First-principles data

Crystal & Symmetry & Case & Theory & Remark & Surface energy σ [J/m²] \\
\hline
NaIn2(10-11) surface & #191 & 11.1 Å thick & r2SCAN meta-GGA & doubtful: it includes the strain energy of another functional's geometry & 0.35 \\